DFT results

CCHCHCHC adsorbed on the Al-terminated Al₃Ti(110) surface by optB88-vdW//rev-vdW-DF2 (remark: the same calculation in rev-vdW-DF2 missed its lab check) → formation energy (against CH4(g) and H2(g)) 6.14 eV
MoI(ads) on Si-precovered Mo(110) with an Si areal density of 14.3 × 10^14 cm⁻², cell cross-section 1.12 nm^2 by r2SCAN+rVV10//rev-vdW-DF2 (remark: the same calculation in rev-vdW-DF2 missed its lab check on clean surfaces; the surface itself rearranges; an adsorbed state may be short-lived) → formation energy (against Mo(s), HI(g) and H2(g)) -1.54 eV, change in adsorption energy from the clean surface (positive if weaker) 0.02 eV
SiH₂I adsorbed on Si-terminated t-MoSi₂(112) by rev-vdW-DF2 (remark: this method missed its lab check) → formation energy (against SiH4(g), HI(g) and H2(g)) -1.71 eV
CF on the (0001) surface of cobalt by optB88-vdW//rev-vdW-DF2 (remark: the same calculation in rev-vdW-DF2 missed its lab check) → formation energy (against CH4(g), HF(g) and H2(g)) 1.52 eV
SiN(C(CH3)(NCH3))(CH3) adsorbed on Si-terminated IrSi(011) (axes b < a < c) by optB88-vdW//rev-vdW-DF2 (remark: the same calculation in rev-vdW-DF2 missed its lab check) → formation energy (against CH4(g), NH3(g), SiH4(g) and H2(g)) 1.41 eV
interstitial F in amorphous In2O3, at a site where it rests at charge -1 as a fluoride ion, with F bonded to In at 2.15 Å, In at 2.19 Å, Fermi level at the conduction band minimum, against ½F2 by DD-PBE0 (remark: a learned potential made the glass; not checked against measurements; one site in one model) → formation energy (charge -1) -2.82 eV
interstitial fluorine in amorphous indium gallium zinc oxide (In:Ga:Zn = 1:1:4), at a site where it rests at charge -1 as a fluoride ion, with F bonded to Zn at 2.04 Å, Zn at 2.26 Å, Zn at 2.43 Å, In at 2.50 Å, Fermi level at the conduction band minimum, against ½F2 by HSE06 (relaxed in HSE06) (remark: a learned potential made the glass; not checked against measurements; one site in one model) → formation energy (charge -1) -3.34 eV
NH₂NH(ads) on O-precovered Ru(0001) with an O areal density of 11.8 × 10^14 cm⁻², cell cross-section 1.02 nm^2 by RPBE//rev-vdW-DF2 (remark: the same calculation in rev-vdW-DF2 missed its lab check on clean surfaces) → formation energy (against NH3(g) and H2(g)) 1.85 eV, change in adsorption energy from the clean surface (positive if weaker) 0.76 eV
CHCHCHCHCCH adsorbed on Si-terminated PtSi(011) (axes b < a < c) by rev-vdW-DF2 (remark: this method missed its lab check) → formation energy (against CH4(g) and H2(g)) 6.67 eV
one added water molecule (whole or as two hydroxyls) in amorphous In-Zn oxide (In:Zn = 1:1), at a site beside a void where it rests at charge 0 as two hydroxyls, with O bonded to Zn at 1.95 Å, Zn at 2.12 Å, In at 2.15 Å, and O bonded to Zn at 2.01 Å, Zn at 2.14 Å, Zn at 2.23 Å, Fermi level at the conduction band minimum, against water vapour by hybrid DFT (HSE06) (remark: a learned potential made the glass; not checked against measurements, and a related check on crystals missed; without dispersion; one site in one model; includes a lasting rearrangement of the glass) → formation energy (charge 0) -0.61 eV
H adatom on Si/Ti-terminated Ti₅Si₃(0001) by optB88-vdW//rev-vdW-DF2 (remark: the same calculation in rev-vdW-DF2 missed its lab check; the program warned about an electronic state) → formation energy (against H2(g)) -1.32 eV
CH₃CH₂CHC adsorbed on Si-terminated t-WSi₂(112) by optB88-vdW//rev-vdW-DF2 (remark: the same calculation in rev-vdW-DF2 missed its lab check) → formation energy (against CH4(g) and H2(g)) 3.11 eV
low-density amorphous InGaZnO₄ (4.75 g/cm³) with one O atom replaced by N, O site originally coordinated by Ga (1.82 Å) and two In (2.15, 2.16 Å), EF at the CBM, referenced to ½N₂ and ½O₂ by hybrid DFT (HSE06) (remark: a learned potential made the glass; not checked against measurements, and a related check on crystals missed; one site in one model) → formation energy (charge +1) 6.42 eV, formation energy (charge -1) 3.78 eV
Zr(CH3NCH2)(N(CH3)2)3 adsorbed on Si-terminated ZrSi2(021) (axes c < a < b) by RPBE//rev-vdW-DF2 (remark: the same calculation in rev-vdW-DF2 missed its lab check) → formation energy (against Zr(s), CH4(g), NH3(g) and H2(g)) 7.84 eV
SiHN(CH₃)₂* on TiSi₂(131) (C54 phase, Si/Ti termination, cell with a < b < c) by r2SCAN+rVV10//rev-vdW-DF2 (remark: the same calculation in rev-vdW-DF2 missed its lab check) → formation energy (against CH4(g), NH3(g), SiH4(g) and H2(g)) -0.34 eV
CH₃CCHCCH₃ adsorbed on the Al/Rh-terminated RhAl(110) surface by r2SCAN+rVV10//rev-vdW-DF2 (remark: the same calculation in rev-vdW-DF2 missed its lab check) → formation energy (against CH4(g) and H2(g)) 5.22 eV
MoC (molybdenum carbide) [P-6m2], neutral carbon monovacancy by RPBE on r2SCAN geometries (remark: not checked against measurements) → formation energy (against diamond) 1.87 eV
Al(N(CH3)2)(EtCp) adsorbed on Al/Co-terminated CoAl(110) by rev-vdW-DF2 (remark: this method missed its lab check) → formation energy (against Al(s), CH4(g), NH3(g) and H2(g)) 5.73 eV
Ir(C2H4)2Cp adsorbed on Ir(211) precovered with 5.5 H per nm², cell cross-section 1.82 nm^2 by r2SCAN+rVV10//rev-vdW-DF2 (remark: the same calculation in rev-vdW-DF2 missed its lab check on clean surfaces) → formation energy (against Ir(C2H4)2Cp(g)) -3.29 eV, change in adsorption energy from the clean surface (positive if weaker) 0.99 eV
N on O's site in amorphous In-Ga oxide (In:Ga = 3:1), at an O site originally bonded to Ga at 2.01 Å, In at 2.07 Å, In at 2.08 Å, In at 2.28 Å, Fermi level at the conduction band minimum, against ½N2 and ½O2 by hybrid DFT (HSE06) (remark: a learned potential made the glass; not checked against measurements, and a related check on crystals missed; one site in one model) → formation energy (charge +1) 5.17 eV, formation energy (charge -1) 3.96 eV
EtCp adsorbed on Rh(111) by r2SCAN+rVV10//rev-vdW-DF2 (remark: the same calculation in rev-vdW-DF2 missed its lab check; the slab's lower magnetic state isn't used) → formation energy (against CH4(g) and H2(g)) 5.10 eV
interstitial fluorine in amorphous indium gallium zinc oxide (In:Ga:Zn = 2:1:1), site occupied as fluoride at defect charge -1, F bound 2.02 Å from Zn and 2.13 Å from In, electron chemical potential at the CBM, ½F₂ reference state by DFT (r2SCAN) (remark: a learned potential made the glass; not checked against measurements; one site in one model; includes a lasting rearrangement of the glass) → formation energy (charge -1) -2.81 eV
CH₃O adsorbed on RhSi(011) (MnP type, b < a < c setting) with Si termination by RPBE//rev-vdW-DF2 (remark: the same calculation in rev-vdW-DF2 missed its lab check) → formation energy (against CH4(g), H2O(g) and H2(g)) 0.38 eV
CHCO on the (111) surface of platinum by RPBE//rev-vdW-DF2 (remark: the same calculation in rev-vdW-DF2 missed its lab check) → formation energy (against CH4(g), H2O(g) and H2(g)) 3.24 eV
one extra H2O molecule (intact or dissociated into two OH groups) in amorphous In-Ga-Zn-O (In:Ga:Zn = 5:1:3), at a site beside a void where it rests at charge 0 as two hydroxyls, with O bonded to Zn at 2.03 Å, In at 2.22 Å, In at 2.31 Å, and O bonded to In at 2.13 Å, In at 2.16 Å, In at 2.43 Å, Fermi level at the conduction band minimum, against water vapour by HISS (remark: a learned potential made the glass; not checked against measurements, and a related check on crystals missed; without dispersion; one site in one model) → formation energy (charge 0) -1.64 eV
SiH2OCH(CH2N(CH3)2)(CH3) adsorbed on Ni-terminated δ-Ni2Si(100) (axes b < a < c) by r2SCAN+rVV10//rev-vdW-DF2 (remark: the same calculation in rev-vdW-DF2 missed its lab check) → formation energy (against CH4(g), NH3(g), H2O(g), SiH4(g) and H2(g)) 1.11 eV
Cl_O in amorphous In-Ga-Zn-O (In:Ga:Zn = 2:3:1), O site originally coordinated by Ga (1.83 Å) and two In (2.01, 2.33 Å), EF at the CBM, referenced to ½Cl₂ and ½O₂ by DFT (r2SCAN) (remark: a learned potential made the glass; not checked against measurements; one site in one model; the ion has left its site, so it's more like an interstitial near a neutral vacancy) → formation energy (charge -1) 2.48 eV
chlorine substituting for oxygen in amorphous indium gallium oxide with In:Ga = 1:2, O site originally coordinated by Ga (1.82 Å) and two In (2.10, 2.21 Å), EF at the CBM, referenced to ½Cl₂ and ½O₂ by DFT (r2SCAN) (remark: a learned potential made the glass; not checked against measurements; one site in one model; includes a lasting rearrangement of the glass) → formation energy (charge -1) 2.64 eV
hydrogen interstitial close to the amorphous HfO₂/amorphous InGa₃Zn₂O₈ interface, site in a-InGa₃Zn₂O₈ at 4.9 Å from interface no. 1, bound to 1 O in the +1 state and to 1 Ga plus 1 Zn in the -1 state, Fermi energy at the a-InGa₃Zn₂O₈ valence band edge, vs. H₂ molecules by HISS (remark: one site in one model; a charge may be bound only by the small cell; not checked against measurements) → formation energy (charge 0) 2.53 eV
CH₃N(C)CH₂CH₂NCH₃ adsorbed on the Al/Ni-terminated NiAl(110) surface by optB88-vdW//rev-vdW-DF2 (remark: the same calculation in rev-vdW-DF2 missed its lab check) → formation energy (against CH4(g), NH3(g) and H2(g)) 5.48 eV
CH3NCHC(CH2)O adsorbed on Ni/Si-terminated NiSi(010) (axes b < a < c) by RPBE//rev-vdW-DF2 (remark: the same calculation in rev-vdW-DF2 missed its lab check) → formation energy (against CH4(g), H2O(g), NH3(g) and H2(g)) 4.79 eV
HCO on the (111) surface of nickel by rev-vdW-DF2 (remark: this method missed its lab check) → formation energy (against CH4(g), H2O(g) and H2(g)) 1.47 eV